DFT results

With SCAN, we obtain for monoclinic ordered W0.25Mo0.75 (space group P2/m) a DOS near E_F (about ±0.2 eV) of 0.521 states/eV per atom.